formula & system & theory & remark & result \\
\hline
bismuth cluster containing 4 atoms, supported on silver(111) & lowest-energy geometry found, no chemical reaction with the support & GGA-PBEsol & the same calculation in r2SCAN+rVV10 missed its lab check & energy per atom to break the cluster up completely into isolated adatoms on the surface 0.45 eV; energy to remove one atom from the cluster as an isolated adatom 0.48 eV; E$_b$/n relative to isolated gas-phase atoms (positive = bound) 3.25 eV; E_2 + E_2 − E$_N$ (adsorbed clusters, N the total number of atoms) 0.93 eV \\
Zn_5/ZnO(10$\bar{1}$0) (wurtzite, bare surface) & lowest-energy geometry found, no chemical reaction with the support & GGA-PBEsol & the same calculation in r2SCAN+rVV10 missed its lab check & energy per atom to break the cluster up completely into isolated adatoms on the surface 0.15 eV; energy to remove one atom from the cluster as an isolated adatom 0.14 eV; formation energy per atom relative to the bulk metal 0.53 eV; E$_b$/n relative to isolated gas-phase atoms (positive = bound) 1.06 eV; E_3 + E_2 − E$_N$ (adsorbed clusters, N the total number of atoms) 0.91 eV \\
Ta_5/CoSi$_2$(111) (bare, Si-Co-Si-terminated) & lowest-energy geometry found, no chemical reaction with the support & r²SCAN+rVV10 & this method missed its lab check; a larger cell may hold a lower, longer shape & energy per atom to break the cluster up completely into isolated adatoms on the surface -0.99 eV; formation energy per atom relative to the bulk metal 0.63 eV; E$_b$/n relative to isolated gas-phase atoms (positive = bound) 7.67 eV \\
a 3-atom Ru cluster on W(110), with half a layer of O in threefold hollows (2×1) & lowest form found, including any reaction with the surface & r²SCAN+rVV10 & this method missed its lab check; may include a change of the surface itself; it reacts with the surface, and a lower structure may well be missing & energy per atom to break the cluster up completely into isolated adatoms on the surface 0.26 eV \\
Nb_4/ZrN(100) (clean surface) & lowest-energy geometry found, no chemical reaction with the support & r²SCAN+rVV10 & this method missed its lab check & energy per atom to break the cluster up completely into isolated adatoms on the surface 1.55 eV; energy to remove one atom from the cluster as an isolated adatom 2.92 eV; formation energy per atom relative to the bulk metal 1.34 eV; E$_b$/n relative to isolated gas-phase atoms (positive = bound) 5.42 eV; E_2 + E_2 − E$_N$ (adsorbed clusters, N the total number of atoms) 2.38 eV \\
a 3-atom Ru cluster on bare Ge(100), with buckled dimers (p(2×2)) & lowest form found, including any reaction with the surface & GGA-PBEsol & the same calculation in r2SCAN+rVV10 missed its lab check; an atom lies within the surface; the lowest form lies wholly beneath the top layer; it reacts with the surface, and a lower structure may well be missing & energy per atom to break the cluster up completely into isolated adatoms on the surface -0.20 eV; formation energy per atom relative to the bulk metal 0.22 eV \\
Ag_3 adsorbed on the (2×1) O/Mo(110) surface with 0.50 ML O in triply coordinated sites & lowest-energy geometry found, no chemical reaction with the support & r²SCAN+rVV10 & this method missed its lab check & energy per atom to break the cluster up completely into isolated adatoms on the surface 0.19 eV; formation energy per atom relative to the bulk metal 0.59 eV; E$_b$/n relative to isolated gas-phase atoms (positive = bound) 2.58 eV \\
Al_3/InP(110) (clean surface) & lowest-energy geometry found, no chemical reaction with the support & GGA-PBEsol & the same calculation in r2SCAN+rVV10 missed its lab check; may include a change of the surface itself; the intact adatom is only metastable; the flat form isn't level & energy per atom to break the cluster up completely into isolated adatoms on the surface 0.30 eV; energy to remove one atom from the cluster as an isolated adatom 0.64 eV \\
Zn_2/ML-MoTe$_2$ (ML = monolayer) & lowest-energy geometry found, no chemical reaction with the support & r²SCAN+rVV10 & this method missed its lab check & energy per atom to break the cluster up completely into isolated adatoms on the surface 0.12 eV; energy to remove one atom from the cluster as an isolated adatom 0.24 eV; formation energy per atom relative to the bulk metal 1.36 eV; E$_b$/n relative to isolated gas-phase atoms (positive = bound) 0.33 eV \\
a 3-atom Zn cluster on monolayer MoS2 & lowest form found, unreacted with the surface & rev-vdW-DF2 & the same calculation in r2SCAN+rVV10 missed its lab check & energy per atom to break the cluster up completely into isolated adatoms on the surface 0.14 eV; energy to remove one atom from the cluster as an isolated adatom 0.32 eV; formation energy per atom relative to the bulk metal 0.80 eV; E$_b$/n relative to isolated gas-phase atoms (positive = bound) 0.30 eV \\
a 6-atom Zn cluster on bare Si(100), with buckled dimers (p(2×2)) & lowest form found, unreacted with the surface & r²SCAN+rVV10 & this method missed its lab check & energy per atom to break the cluster up completely into isolated adatoms on the surface 0.28 eV; energy to remove one atom from the cluster as an isolated adatom 0.32 eV; formation energy per atom relative to the bulk metal -0.10 eV; E$_b$/n relative to isolated gas-phase atoms (positive = bound) 1.79 eV; E_4 + E_2 − E$_N$ (adsorbed clusters, N the total number of atoms) 0.59 eV; E_3 + E_3 − E$_N$ (adsorbed clusters, N the total number of atoms) 0.94 eV \\
Ta_4/RuAl(110) (clean surface) & lowest-energy geometry found, no chemical reaction with the support & GGA-PBEsol & the same calculation in r2SCAN+rVV10 missed its lab check & energy per atom to break the cluster up completely into isolated adatoms on the surface -0.11 eV; energy to remove one atom from the cluster as an isolated adatom 0.03 eV; formation energy per atom relative to the bulk metal 0.79 eV; E$_b$/n relative to isolated gas-phase atoms (positive = bound) 8.15 eV; E_2 + E_2 − E$_N$ (adsorbed clusters, N the total number of atoms) 0.71 eV \\
Ti_4/AlN(10$\bar{1}$0) (clean surface) & lowest-energy geometry found, no chemical reaction with the support & GGA-PBEsol & the same calculation in r2SCAN+rVV10 missed its lab check; the intact adatom is only metastable; the flat form isn't level & energy per atom to break the cluster up completely into isolated adatoms on the surface 0.56 eV; energy to remove one atom from the cluster as an isolated adatom 0.81 eV \\
Co_3 on bare La$_2$O$_3$(0001) (hexagonal phase) & lowest-energy geometry found, no chemical reaction with the support & GGA-PBEsol & the same calculation in r2SCAN+rVV10 missed its lab check; a cluster changed between flat and heaped in this method & energy per atom to break the cluster up completely into isolated adatoms on the surface 1.90 eV; energy to remove one atom from the cluster as an isolated adatom 3.03 eV; formation energy per atom relative to the bulk metal 2.20 eV; E$_b$/n relative to isolated gas-phase atoms (positive = bound) 3.62 eV \\
a 3-atom Mg cluster on hydroxylated α-Al2O3(0001), with 15.3 bridging OH per nm² & lowest form found, unreacted with the surface & GGA-PBEsol & the same calculation in r2SCAN+rVV10 missed its lab check; may include a change of the surface itself & energy per atom to break the cluster up completely into isolated adatoms on the surface 0.31 eV; energy to remove one atom from the cluster as an isolated adatom 0.87 eV; formation energy per atom relative to the bulk metal 0.99 eV; E$_b$/n relative to isolated gas-phase atoms (positive = bound) 0.73 eV \\
Zn_2 on NH-terminated TiN(111), NH filling every site of the next N layer & lowest-energy geometry found, no chemical reaction with the support & r²SCAN+rVV10 & this method missed its lab check; an idealized termination & energy per atom to break the cluster up completely into isolated adatoms on the surface 0.06 eV; energy to remove one atom from the cluster as an isolated adatom 0.13 eV; formation energy per atom relative to the bulk metal 1.41 eV; E$_b$/n relative to isolated gas-phase atoms (positive = bound) 0.27 eV \\
a 2-atom Ta cluster on bare NiAl(110) & lowest form found, unreacted with the surface & r²SCAN+rVV10 & this method missed its lab check & energy per atom to break the cluster up completely into isolated adatoms on the surface 0.40 eV; energy to remove one atom from the cluster as an isolated adatom 0.79 eV; formation energy per atom relative to the bulk metal 2.61 eV; E$_b$/n relative to isolated gas-phase atoms (positive = bound) 5.70 eV \\
2-atom manganese cluster supported on monolayer SnS$_2$ in the 1T phase & energetically lowest form found, including reactive binding to the surface & GGA-PBEsol & the same calculation in r2SCAN+rVV10 missed its lab check; an atom lies within the surface; it reacts with the surface, and a lower structure may well be missing & energy per atom to break the cluster up completely into isolated adatoms on the surface 0.29 eV; E$_b$/n relative to isolated gas-phase atoms (positive = bound) 4.21 eV \\
Sn_2/RuO$_2$(110) (clean surface) & lowest-energy geometry found, no chemical reaction with the support & GGA-PBEsol & the same calculation in r2SCAN+rVV10 missed its lab check; the slab's magnetism may be an artefact & energy per atom to break the cluster up completely into isolated adatoms on the surface 0.02 eV; energy to remove one atom from the cluster as an isolated adatom 0.03 eV \\
a 3-atom Mn cluster on monolayer MoSe2 & lowest form found, unreacted with the surface & rev-vdW-DF2 & the same calculation in r2SCAN+rVV10 missed its lab check; rests on an intact structure that is metastable against reacting with the surface & energy per atom to break the cluster up completely into isolated adatoms on the surface 0.77 eV; energy to remove one atom from the cluster as an isolated adatom 1.52 eV; E$_b$/n relative to isolated gas-phase atoms (positive = bound) 1.50 eV \\
a 3-atom Al cluster on hydroxylated monoclinic HfO2(-111), with 2.3 terminal OH and 2.3 bridging OH per nm² & lowest form found, unreacted with the surface & rev-vdW-DF2 & the same calculation in r2SCAN+rVV10 missed its lab check; rests on an intact structure that is metastable against reacting with the surface & energy per atom to break the cluster up completely into isolated adatoms on the surface 0.17 eV; energy to remove one atom from the cluster as an isolated adatom 0.55 eV; formation energy per atom relative to the bulk metal 1.04 eV; E$_b$/n relative to isolated gas-phase atoms (positive = bound) 2.31 eV \\
Ru_3/TiO$_2$(110) (rutile, clean surface) & lowest-energy geometry found, no chemical reaction with the support & GGA-PBEsol & the same calculation in r2SCAN+rVV10 missed its lab check; the intact adatom is only metastable; depends on the slab's thickness & energy per atom to break the cluster up completely into isolated adatoms on the surface 1.11 eV; energy to remove one atom from the cluster as an isolated adatom 1.30 eV \\
Fe_4/MgO(100) (clean surface) & lowest-energy geometry found, no chemical reaction with the support & rev-vdW-DF2 & the same calculation in r2SCAN+rVV10 missed its lab check; a larger cell may hold a lower, longer shape & energy per atom to break the cluster up completely into isolated adatoms on the surface 1.36 eV; energy to remove one atom from the cluster as an isolated adatom 2.29 eV; formation energy per atom relative to the bulk metal 2.23 eV; E$_b$/n relative to isolated gas-phase atoms (positive = bound) 2.81 eV; E_2 + E_2 − E$_N$ (adsorbed clusters, N the total number of atoms) 2.58 eV \\
Zn_4 cluster on α-cristobalite SiO$_2$(101) (2.4 OSiMe3/nm², 2.4 OH/nm²) & lowest-energy geometry found, no chemical reaction with the support & GGA-PBEsol & the same calculation in r2SCAN+rVV10 missed its lab check; an atom lies within the surface; includes the cost of raising sunken adatoms to the surface & energy per atom to break the cluster up completely into isolated adatoms on the surface 0.35 eV \\